Simulation summary

bare Si(100) in the p(2×2) buckled-dimer reconstruction, C atom (bonded to 2 H, N and C; one of 2 alike) of intact adsorbed SiH3(NEt2), coverage = 0.85/nm2 / PBEsol ΔSCF on r2SCAN+rVV10 geometries (remark: not checked against measurements; at best metastable, as a reacted form is lower) / core-level C 1s binding-energy shift (relative to C bonded to 2 H, N and C in gaseous SiH3(NEt2)): -0.50 eV
pristine molybdenum (110) substrate, C atom (bonded to 2 H and 2 C; C-C 1.51 to 1.52 Å) of intact adsorbed BuNH2, coverage = 0.89/nm2 / PBEsol ΔSCF on r2SCAN+rVV10 geometries (remark: not checked against measurements) / core-level C 1s binding-energy shift (relative to C bonded to 2 H and 2 C in gaseous BuNH2, 1.52 and 1.53 Å from its heavy neighbours, after adding the adsorbate-free surface's work function): -0.75 eV
clean (110)-oriented RuAl surface, C atom (in CF; bonded to F, and to 2 Ru of the surface) of reacted CF2 (split into CF (on Ru) and F (on Al)), coverage = 1.00/nm2 / RPBE ΔSCF on r2SCAN+rVV10 geometries (remark: not checked against measurements; other products may be lower) / C 1s CLS relative to C coordinated to 2 F in an isolated CF$_{2}$ molecule, with the pre-adsorption surface work function added: -7.83 eV
α-cristobalite SiO2(101) with 4.9 single silanols per nm², C atom (in C4H10AlO4; bonded to 3 H and Al) of the adsorbed product of the step O-AlMe(OiPr)* + O3 → O-AlMe(OCMe2-OOOH)* (earlier: AlMe2(OiPr) monomer binds at O-H and loses Me as CH4), coverage 0.61 per nm² / HSE06 ΔSCF on r2SCAN+rVV10 geometries (remark: not checked against measurements; the product may have lower forms) / C 1s binding energy shift relative to C bonded to 3 H and Al in gas-phase AlMe2(OiPr): -0.60 eV
hydroxylated monoclinic ZrO$_{2}$($\bar{1}$11) surface (4.5 bridging OH/nm²), C atom (in C4H12NSi; bonded to 3 H and C; one of 2 alike) of the adsorbed product of the step O-H* + SiH2(NEt2)2 → O-SiH2(NEt2)* + HNEt2, coverage = 0.75/nm2 / HSE06 ΔSCF on r2SCAN+rVV10 geometries (remark: not checked against measurements; the product may have lower forms) / core-level C 1s binding-energy shift (relative to C bonded to 3 H and C in gaseous SiH2(NEt2)2): -0.56 eV
bare InP(110), C atom (in C2H6N; bonded to 3 H and N; one of 2 alike) of the adsorbed product of the step Hf(NMe2)4 → Hf(NMe2)3* + NMe2*, coverage 0.68 per nm² / HSE06 ΔSCF on r2SCAN+rVV10 geometries (remark: not checked against measurements; the product may have lower forms) / core-level shift (CLS) of C 1s referenced to the C atom with 3 H and one N as nearest neighbors in an isolated Hf(NMe2)4 molecule: -1.46 eV
fluorinated ($\bar{1}$11) surface of monoclinic HfO$_{2}$ with 18.3 F atoms per nm², C atom (bonded to 3 H and O) of intact adsorbed MeOH, coverage = 0.76/nm2 / r2SCAN ΔSCF on r2SCAN+rVV10 geometries (remark: not checked against measurements; the surface is metastable, as it has a lower form; a bond of the surface opens) / C 1s XPS chemical shift from C bound to 3 H and one O in gaseous methanol: 0.47 eV / initial-state part of the C 1s shift (relative to C bonded to 3 H and O in gaseous MeOH): 1.74 eV / final-state (screening) part of the C 1s shift (relative to C bonded to 3 H and O in gaseous MeOH): -1.27 eV
N-incorporated SiO$_{2}$ on the polar surfaces of 4H-SiC, C atom (bonded to 1 C at 1.69 Å and 3 Si at 1.91 to 1.96 Å; bonded to the added C; 6.3 Å into the 4H-SiC from the interface at the Si face (0001) of 4H-SiC) at C on Si's site (charge 0; 5.8 Å into the 4H-SiC from the interface at the Si face (0001) of 4H-SiC) in a stack / HSE06 ΔSCF (remark: atoms' shifts narrowly missed their lab check; one small model of the interface) / C 1s BE shift vs. the same atom without the defect: 0.65 eV
Ru(0001) with one hcp-bound O atom per four top-layer Ru atoms (2×2 periodicity), C atom (in CF; bonded to F, and to 3 Ru of the surface) of reacted CF2 (split into CF (on Ru) and F (on Ru)), coverage = 0.99/nm2 / r2SCAN ΔSCF on r2SCAN+rVV10 geometries (remark: not checked against measurements; other products may be lower) / C 1s CLS relative to C coordinated to 2 F in an isolated CF$_{2}$ molecule, with the pre-adsorption surface work function added: -8.02 eV / initial-state C 1s CLS vs C bonded to 2 F in CF$_{2}$(g), after adding Φ of the adsorbate-free surface: -1.81 eV / C 1s binding-energy shift due to final-state effects, relative to carbon bonded to 2 fluorine atoms in gaseous CF$_{2}$, after adding the work function of the surface without adsorbates: -6.21 eV
bare TiN(100), C atom (in CO; bonded to O, and to Ti of the surface) of the adsorbed product of the step Ru(dmbd)(CO)3 → Ru(dmbd)(CO)2* + CO* (dmbd = 2,3-dimethylbutadiene), coverage 0.86 per nm² / PBEsol ΔSCF on r2SCAN+rVV10 geometries (remark: not checked against measurements; the product may have lower forms) / chemical shift ΔE$_{b}$ of the C 1s photoelectron line, aligned to vacuum by adding the pre-adsorption work function and referred to C attached to O and Ru in gas-phase Ru(dmbd)(CO)$_{3}$: -4.17 eV
bare AlN(10-10), C atom (in C2H6N; bonded to 3 H and N; C-N 1.47 Å) of the adsorbed product of the step Hf(NMe2)4 → Hf(NMe2)3* + NMe2*, coverage 1.08 per nm² / r2SCAN ΔSCF on r2SCAN+rVV10 geometries (remark: not checked against measurements; the product may have lower forms) / core-level shift (CLS) of C 1s referenced to the C atom with 3 H and one N as nearest neighbors in an isolated Hf(NMe2)4 molecule: -1.02 eV / initial-state (IS) shift of the C 1s core-electron binding energy from that of C attached to 3 H and N in gaseous Hf[N(CH₃)₂]₄: 0.20 eV / ΔBE_final-state(C 1s) vs. C bonded to 3 H and N in Hf(NMe2)4(g): -1.22 eV
OH-terminated amorphous Al$_{2}$O$_{3}$ (7.2 OH nm⁻²), C atom (bonded to 3 H and N; C-N 1.48 Å; one of 7 alike) of intact adsorbed Mo(NMe2)4, coverage = 0.90/nm2 / PBEsol ΔSCF on r2SCAN+rVV10 geometries (remark: not checked against measurements; one small patch, and a learned potential made the glass; the surface is metastable, as it has a lower form; at best metastable, as a reacted form is lower) / core-level C 1s binding-energy shift (relative to C bonded to 3 H and N in gaseous Mo(NMe2)4): 0.05 eV